First-principles data

We ran r2SCAN+SOC on a neutral vacant Ir site (14-fold site) in Al1 B2 Ir5 Mg2 (space group P4/mbm, no. 127) (calculated in a cell of 40 atoms) and found that its mean density of states in a window of roughly ±0.4 eV centred on EF is 0.266 states/eV per atom.
When Pt substituting for Au (site 2 of 3) in Au3Cu (space group C2/m) (1 in 24) is calculated with DFT-LDA, the mean density of states in a window of roughly ±0.4 eV centred on EF is 0.271 states/eV per atom.
We ran GGA-PBEsol on Ni4 Pt1 Zr1 (space group F-43m, no. 216) and found that its mean density of states in a window of roughly ±0.4 eV centred on EF is 1.154 states/eV per atom, its isotropic shear modulus μ (Hill approximation) is 107.0 GPa, its isotropic Young's modulus in the Voigt–Reuss–Hill (VRH) scheme is 277.3 GPa, its stiffness matrix element C11 is 358.5 GPa, its stiffness matrix element C12 is 160.6 GPa and its stiffness matrix element C44 is 112.7 GPa.
We ran rVV10 on a neutral Hf vacancy (site 3 of 3) in Hf3Ta2S2Se8 (space group Cm) (30-atom cell) (remark: doubtful: it relaxed to a cell whose proportions differ from the given one's by over 8%) and found that its mean density of states in a window of roughly ±0.4 eV centred on EF is 0.272 states/eV per atom.
We ran optB88-vdW on Al8 In1 Sr5 (space group R-3m, no. 166) and found that its mean density of states in a window of roughly ±0.4 eV centred on EF is 0.457 states/eV per atom.
When a Ga atom occupying a Si lattice site (3-fold site) in Cu1 La2 Si2 (space group C2/m, no. 12) (sublattice concentration 1/12) is calculated with r²SCAN, the mean density of states in a window of roughly ±0.4 eV centred on EF is 0.602 states/eV per atom.
When a neutral vacant Rh site (4-fold site) in Ga1 La2 Rh3 Si4 (space group P-4m2, no. 115) (calculated in a cell of 30 atoms) is calculated with r²SCAN, the mean density of states in a window of roughly ±0.4 eV centred on EF is 0.444 states/eV per atom.
We ran r²SCAN on neutral Sn on the Ca site in Ca2 Mg1 Pt4 Sn3 (space group P-4m2, no. 115) (calculated in a cell of 30 atoms) and found that its mean density of states in a window of roughly ±0.4 eV centred on EF is 0.461 states/eV per atom.